Calculated properties

Q: What does r2SCAN give for monoclinic CaPdO$_3$ (P2$_1$/m)?
A: The mass density is 5.72 g/cc, the signed distance to the hull of all other phases (positive above) is -11 meV per atom and the cohesive energy per atom is 4.62 eV atom⁻¹.